DFT-PBEsol gives InGeAlTe3 [P3m1] a density of states within about 0.2 eV of the Fermi level of 0.270 states/eV per atom, a shear modulus (Hill average) of 20.45 GPa, a Young's modulus (Hill average) of 52.98 GPa, an elastic constant C11 of 78.14 GPa, an elastic constant C12 of 32.29 GPa and an elastic constant C13 of 32.97 GPa.
AM05 gives Zr$_2$TiRh [No. 123] a density of states within about 0.2 eV of the Fermi level of 1.315 states/eV per atom and a mean Fermi velocity of 2.649 10⁵ m/s.
hybrid DFT (HSE06) gives Pt$_3$S$_2$ [No. 155] a density of states within about 0.2 eV of the Fermi level of 0.298 states/eV per atom, an elastic constant C11 of 218.6 GPa, an elastic constant C12 of 137.1 GPa, an elastic constant C13 of 99.87 GPa, an elastic constant C33 of 294.3 GPa and an elastic constant C44 of -6.65 GPa.
r2SCAN+SOC predicts that Sc$_2$PBi [No. 194] (biaxially strained by +0.5% in the (11-20) plane) has a density of states within about 0.2 eV of the Fermi level of 0.470 states/eV per atom, an energy relative to the unstrained cell of 0.517 meV/atom and a mean in-plane stress, positive in tension of 0.641 GPa.
rVV10 predicts that 1T-TiSe$_2$ [No. 164] (uniaxial [1-100] strain of +2.4%) has a density of states within about 0.2 eV of the Fermi level of 0.340 states/eV per atom, a mean Fermi velocity of 3.071 10⁵ m/s, an energy relative to the unstrained cell of 3.892 meV/atom and a uniaxial stress, positive in tension of 2.285 GPa.
HISS+SOC predicts that Ta3TiMo2 [P4/mmm] has a density of states within about 0.2 eV of the Fermi level of 0.721 states/eV per atom.
DFT (r2SCAN) gives antiperovskite La$_3$InO [No. 221] a density of states within about 0.2 eV of the Fermi level of 0.628 states/eV per atom, a Drude plasma energy (mean over directions) of 3.767 eV and a resistivity times mean free path, ρλ (mean over directions) of 18.69 10⁻¹⁶ Ω m².
r2SCAN-L gives CdZrIrNi [F-43m] a density of states within about 0.2 eV of the Fermi level of 0.652 states/eV per atom and a mean Fermi velocity of 4.300 10⁵ m/s.
HSE12s gives ZrIr2Ga [I4/mmm] a density of states within about 0.2 eV of the Fermi level of 0.189 states/eV per atom and a mean Fermi velocity of 10.04 10⁵ m/s.
LDA (VWN) predicts that Ca$_2$HgNAs [No. 123] (cell parameters taken from Ca$_2$HgNSb) has a density of states within about 0.2 eV of the Fermi level of 0.308 states/eV per atom.
DFT-PBEsol predicts that TiIrPtAu [No. 47] has a density of states within about 0.2 eV of the Fermi level of 0.397 states/eV per atom and a mean Fermi velocity of 2.869 10⁵ m/s.
LDA (VWN) gives BaGaGe [No. 187] (cell parameters taken from BaAuGe) a density of states within about 0.2 eV of the Fermi level of 0.571 states/eV per atom and a mean Fermi velocity of 4.982 10⁵ m/s.
SOGGA gives ScHfAl [No. 129] (cell parameters taken from ScHfSn) a density of states within about 0.2 eV of the Fermi level of 0.928 states/eV per atom.
BEEF-vdW gives GeSi$_6$C [No. 160] (uniaxial [1-100] strain of +1.6%) a density of states within about 0.2 eV of the Fermi level of 0.042 states/eV per atom, an energy relative to the unstrained cell of 2.213 meV/atom and a uniaxial stress, positive in tension of 2.436 GPa.
DFT (r2SCAN) predicts that TiHf2NbC4 [Pmm2] (on the lattice of TiTa2NbC4) has a density of states within about 0.2 eV of the Fermi level of 0.208 states/eV per atom.
DFT (LDA) gives YVOSe2 [C2/m] (at 2.5 GPa) a density of states within about 0.2 eV of the Fermi level of 0.813 states/eV per atom, a spin polarisation near the Fermi level of 94.52 % and a largest spin moment on one atom of 1.807 μB.